Calculated properties

amorphous TiO2 with 4.1 OH per nm², reaction [C4H12NSi]* + Ru(tmm)(CO)3 → [C4H12NSi]Ru(tmm)(CO)2* + CO (Ru(tmm)(CO)3 = tricarbonyl(trimethylenemethane)ruthenium) at a full inhibitor layer of bis(dimethylamino)dimethylsilane (bound by SiMe2(NMe2)2 + H* → SiC4H12N* + C2H7N; 2.0 per nm²), less one molecule per cell,, 1.46 nm² cell by rev-vdW-DF2//r2SCAN+rVV10 (remark: not checked against measurements; an unconfirmed saddle; one patch of a glass that a learned potential made) => saddle-point energy relative to the isolated reactants 1.59 eV, E$_{TS}$ − E$_{IS}$, with the adsorbed state as initial state (IS) 2.20 eV
amorphous Al2O3 with 7.2 OH per nm², reaction HfI4 → HfI3* + I*, 1.11 nm² cell by rev-vdW-DF2//r2SCAN+rVV10 (remark: r2SCAN+rVV10 missed its lab check on barriers; includes a surface proton's move; one patch of a glass that a learned potential made; other bonds change too; the slab has a lower form) => E$_{TS}$ − E$_{IS}$, with the adsorbed state as initial state (IS) 0.23 eV
TiN(111), with a full layer of O in the places of the next N, and H on one O in three, N atom (in NH3, which has no bond to the surface; bonded to 3 H; accepting an H bond from O) of reacted NH2 (turned into NH3 (with H from the slab, with no bond to the surface)), coverage 1.08 per nm² by PBEsol ΔSCF on r2SCAN+rVV10 geometries (remark: its lab check passed, but had no case like this; an idealized termination; other products may be lower; a charge-transfer final state, so the main line may lie higher) => N 1s core-electron binding energy (CEBE) from E$_F$ on a scale anchored to one measured line 400.65 eV, N 1s chemical shift referenced to the substrate's own N 1s line 3.21 eV
m-hafnium oxide, titanium at the hafnium position adjacent to an oxygen vacancy, charge +1, spin 1/2, on the O site with 3 Hf at a mean 2.08 Å, about C1 symmetry, nucleus: Hf with 7 O at 2.06 to 2.27 Å, 3.32 Å from the atom with the most spin by r2SCAN on HSE06 geometries (remark: hardly checked against measurements for such a metal; the isotropic part lacks core polarization) => ¹⁷⁷Hf isotropic hyperfine parameter a$_{iso}$ 13.6 MHz, ¹⁷⁷Hf anisotropic hyperfine parameter b (A∥ = a + 2b) 0.38 MHz